Computed values

Compound	System	Theory	Remark	Energy change on moving the solute from a substitutional site in bulk CuAl₂ to the segregation site [eV]
substitutional Zn on Cu sites at the (112)[11̄0] symmetric tilt grain boundary of θ-phase CuAl₂	replacing the most tightly squeezed copper atom, one solute atom for every 0.83 nm²	r²SCAN	not checked against measurements	0.18
Mn_Al at the coincidence-site-lattice interface between Al-terminated θ-CuAl₂(001) and Ta-terminated WC-type TaN(0001)	substitutional at the Al site under greatest compression, 1.08 nm² per solute, 3:15 supercell matching, rotation 15°, in-plane strain in TaN of 0.1% and -3.7%	r²SCAN	not checked against measurements; an idealized interface, with no sites tried inside the TaN	-0.25